HSE06 hybrid DFT predicts that TaTlO$_3$ (space group P4$_1$2$_1$2, No. 92) has a calculated minimum direct energy gap of 1.68 eV.